Simulation summary

- Ti2TaVC4 (space group C2/m), -4.5% biaxial strain in the (001) plane: DFT (PBEsol) average volume per atom 9.3 A^3/atom
- HfNi2Si2 (space group I4/mmm), -0.8% biaxial strain in the (001) plane: DFT (PBE) density of states N(E) averaged over approximately EF ± 0.2 eV 0.544 states/eV per atom, elastic strain energy 1.313 meV per atom, average in-plane normal stress (+ tensile, − compressive) -1.793 GPa